First-principles data

Q: What does r2SCAN give for BeTiP (space group #194)?
A: The net spin moment is 0.00 μ_B/atom.

Task: estimate the r2SCAN+rVV10 result for PdPtAg2Cd4 (space group P4mm).
Answer: shear modulus G 33.7 GPa and modulus of elasticity 92.2 GPa

Q: What does PBE give for IrThSb (space group #216)?
A: The average volume per atom is 25.7 A^3/atom.

Task: estimate the r2SCAN+U result for CoMnF4 (space group P2).
Answer: net spin moment 0.67 μ_B/atom

Task: estimate the r2SCAN result for Sn$_2$NaP$_2$ (space group #166).
Answer: net spin moment 0.00 μ_B/atom

Q: What does r2SCAN give for CrMnLiF$_6$ (space group #146)?
A: The average volume per atom is 11.9 A^3/atom.

Q: What does r2SCAN+rVV10 give for LiCaCo(OH)6 (space group P1, No. 1)?
A: The net spin moment is 0.00 μ_B/atom.

Task: estimate the r2SCAN+rVV10 result for Se$_4$SCl$_2$ (space group #5).
Answer: ΔE$_f$ -0.14 eV atom⁻¹

Task: estimate the r2SCAN+U result for NbNi$_3$LiO$_6$ (space group #5).
Answer: maximum on-site magnetic moment 1.68 μB, magnetisation μ$_{0M}$ 0.00 T and energy of the lowest non-ferromagnetic order relative to the ferromagnetic state -4 meV per magnetic atom

Task: estimate the r2SCAN result for NiCs$_2$As$_2$ (space group #14).
Answer: net spin moment 0.06 μ_B/atom

Q: What does r2SCAN+D4 give for AlGe$_2$I$_7$ (space group #157)?
A: The average volume per atom is 48.8 A^3/atom.

Q: What does r2SCAN give for Ba8PdP (space group C2/m) (no spin)?
A: The density is 3.70 g/cc, the E$_{coh}$ is 2.73 eV atom⁻¹ and the D(E$_F$) is 1.078 per eV per atom.